Simulation summary

[r2SCAN-L] Nb2WTiC4 [P3m1] (remark: doubtful: it includes the strain energy of another functional's geometry): formation energy = -0.2 eV per atom
[SevenNet-0+D3(BJ) (machine-learned potential)] LuHfSbO6 [P312]: formation energy = -2.9 eV per atom
[rev-vdW-DF2] KRhSe2 [R3m]: formation energy = -0.7 eV per atom
[DFT (r2SCAN)] Ag3SbO4 [R3c]: formation energy = -0.6 eV per atom